{"compound": "LuNaO2", "space_group": "R-3m", "method": "HSE06 hybrid DFT", "calculated band gap [eV]": 5.5}
{"compound": "Ac2Be2O5", "space_group": "C2/c", "method": "r2SCAN meta-GGA", "formation energy [eV/atom]": -3.3}
{"compound": "Bi2Pd2ScLa", "space_group": "R3m", "method": "DFT (PBEsol)", "shear modulus [GPa]": 37, "Young's modulus [GPa]": 96}
{"compound": "CsCuWO4", "space_group": "F-43m", "method": "r²SCAN+U", "bulk modulus [GPa]": 54}
{"compound": "GaCuCOCl4", "space_group": "P-1", "method": "the Bethe-Salpeter equation (on r²SCAN's bands)", "binding energy of the lowest singlet exciton by the Bethe-Salpeter equation [eV]": 2.903, "height of the lowest singlet exciton above the lowest triplet [meV]": 474.3, "best-polarised oscillator strength of the first bright exciton [per nm³]": 1.0, "total oscillator strength of the first bright exciton [per nm³]": 0.34, "separation of the lowest singlet from the first that isn't dark [meV]": 0.000, "height of the first bright exciton above the lowest singlet [meV]": 0.000}
{"compound": "MnPbO3", "space_group": "P63/mmc", "method": "r²SCAN+U", "bulk modulus [GPa]": 142}
{"compound": "Ti2Ac2O7", "space_group": "Cmc21", "method": "r2SCAN meta-GGA", "energy above competing phases [meV/atom]": -23}
{"compound": "W9O22N2", "space_group": "Cmmm", "method": "DFT (PBEsol)", "shear modulus [GPa]": 99, "Young's modulus [GPa]": 260}
{"compound": "Na2Ni2Co3AlO12", "space_group": "C2/m", "method": "r2SCAN meta-GGA", "shear modulus [GPa]": 41, "Young's modulus [GPa]": 105}
{"compound": "W2SrO6", "space_group": "Pbcn", "method": "r²SCAN+U", "formation energy [eV/atom]": -2.5}
{"compound": "W6BaO12", "space_group": "R-3", "method": "HSE06 hybrid DFT", "calculated band gap [eV]": 2.9}
{"compound": "SrSn3", "space_group": "R-3m", "method": "r2SCAN meta-GGA", "calculated band gap [eV]": 0.0}
{"compound": "BeB6C", "space_group": "C2/m", "method": "r2SCAN meta-GGA", "volume [Å³/atom]": 7}
{"compound": "Sn4GaInK2", "space_group": "P212121", "method": "HSE06 hybrid DFT", "calculated least direct gap [eV]": 1.19}
{"compound": "Ga2AlP3", "space_group": "P63mc", "method": "TASK", "calculated excess of the least direct gap over the band gap in TASK [eV]": 0.15}
{"compound": "Ni2Be6Si", "space_group": "I41/amd", "system": "(100) surface, no spin", "method": "r2SCAN meta-GGA", "surface energy [J/m2]": 2.0}
{"compound": "TaSi2N4", "space_group": "R3m", "method": "r2SCAN meta-GGA", "net magnetic moment [μB/atom]": 0.0}
{"compound": "Al3NiSr", "space_group": "I4mm", "system": "spin-orbit: if heavy", "method": "phonons alone in r²SCAN, at 300 K", "phonon-limited resistivity at 300 K in r2SCAN, with any correction for spin-orbit coupling [μΩ cm]": 15.60, "mean free path of electrons at 300 K in r2SCAN, with any correction for spin-orbit coupling [nm]": 8.2}
{"compound": "RuNb2S6", "space_group": "Cm", "method": "r2SCAN meta-GGA", "calculated least direct gap [eV]": 1.49}
{"compound": "SbAs", "space_group": "P213", "method": "r2SCAN meta-GGA", "shear modulus [GPa]": 10, "Young's modulus [GPa]": 26}
{"compound": "LiGaO2", "space_group": "P41212", "system": "wavelength: 193, thickness: 1200, diameter: 40, bias: 3, gap: HSE06, bands: semilocal", "method": "HSE06, with r²SCAN's spin-orbit correction", "calculated band gap in the photodiode [eV]": 5.11}
{"compound": "PtOsZr2Sb2 (11-1)", "space_group": "P21/m", "method": "r2SCAN meta-GGA", "surface energy [J/m2]": 1.2}
{"compound": "Be2GeS4", "space_group": "I-42m", "method": "r2SCAN meta-GGA", "bulk modulus [GPa]": 64}
{"compound": "AlNiSi", "space_group": "Ima2", "method": "r2SCAN meta-GGA", "net magnetic moment [μB/atom]": 0.0}